{"formula": "Ag5AuZn2", "sg": "Pbam, No. 55", "xc": "DFT (r2SCAN)", "calculated band gap [eV]": 0.00}